{"compound": "tetragonal germanium oxide", "system": "As(i)", "method": "r2SCAN", "nearest-neighbor As-O distance (charge state +3) [angstrom]": 1.74, "nearest-neighbor As-O distance (charge state +1) [angstrom]": 1.88}
{"compound": "cubic strontium titanium oxide", "space_group": "Pm-3m, #221", "system": "As(O)", "method": "r2SCAN", "nearest-neighbor As-O distance (charge state +5) [angstrom]": 1.87, "off-center displacement of As (charge state +5) [angstrom]": 0.73, "nearest-neighbor As-O distance (charge state +3) [angstrom]": 1.83, "off-center displacement of As (charge state +3) [angstrom]": 0.75, "nearest-neighbor As-O distance (charge state +1) [angstrom]": 1.92, "off-center displacement of As (charge state +1) [angstrom]": 0.17}